Simulation summary

Compound	Space group	Case	Method	Remark	Result
ScHf2NbC4	P2/m	-	PET-OMAD-S (machine-learned potential)	-	G_Hill 159.0 GPa; Hill-averaged Young's modulus 387.2 GPa; Poisson's ratio (Hill) 0.218; aggregate compressional wave velocity V_P 6.807 km s⁻¹; S-wave velocity of the polycrystalline material 4.089 km s⁻¹; Debye temperature derived from elastic moduli 590.6 K
SrMg5P4	P-3m1	[11-20]–[0001] shear strain: +2.25%	GGA-PBEsol	-	calculated band gap 1.10 eV
SrCu2Se4	I41/a	+3.6% isotropic strain within the (001) plane	PET-OMat-S (machine-learned potential)	-	strain energy per atom 17.09 meV per atom; ⟨σ_∥⟩ (tension positive) 2.822 GPa
Y2CoNi4Si3	P-4m2	under an applied pressure of 4 GPa	PET-OMat-S (machine-learned potential)	-	mean atomic volume 14.4 Å³ per atom
Hf2Pd3Au4	C2/m	+2.4% uniaxial strain along [010], other dimensions held	r2SCAN meta-GGA	-	average distance from each atom to its closest neighbor 2.823 angstrom; shortest Pd nearest-neighbour distance 2.778 angstrom; distance from Pd to its farthest first-shell neighbor 2.997 angstrom
CrCu2Pd	Fm-3m	-	PBEsol+DMFT	not the ground state	largest local d moment surviving at long times in the paramagnet 4.371 Bohr magnetons; instantaneous d-shell moment (maximum over sites) 4.447 Bohr magnetons
Ta2MoS2Se4	P3m1	-	DFT-LDA	doubtful: it includes the strain energy of another functional's geometry	ΔE_f -0.90 eV per atom
Ti4SnS10	C2/m	+3.6% isotropic strain within the (001) plane	r2SCAN+D3(BJ)	-	mean atomic volume 21.1 Å³ per atom
TaCd	Cmme	-	GGA-PBEsol	-	electronic DOS in a window of about ±0.2 eV centered on the Fermi energy 0.505 states/eV per atom; average v_F 5.011 10⁵ m/s
LaSiO	R-3m	-	r2SCAN meta-GGA	-	mean atomic volume 20.2 Å³ per atom
Ga6P2AsSb3	P3m1	+2% isotropic strain within the (0001) plane	GGA-PBEsol	-	mean atomic volume 25.5 Å³ per atom
CoPt3GeSi3	Pm	-0.8% isotropic strain within the (010) plane	r2SCAN meta-GGA	-	distance from Co to its farthest first-shell neighbor 2.977 angstrom; lattice strain Δd/d_0 of the (010) planes 0.878 %
BaAg2	P6/mmm	-	PBEsol+D3(BJ)	-	ΔE_f -0.19 eV per atom
BaSiTe3	C2/m	-	DD-RSH-CAM	-	calculated min. direct gap 1.882 eV
AuPTe	Cm	-	M06-SX	-	calculated band gap 0.00 eV
Ga7AlN8	Cm	under an applied pressure of 8 GPa	DFT-LDA	-	calculated band gap 2.54 eV